WC gives cubic Sr₄Se₃O (space group Pm3̄m, #221) (remark: doubtful: the cell and its end members may not have kept one structure) an energy of mixing from SrO and SrSe in the Fm-3m structure of 225.3 meV/atom.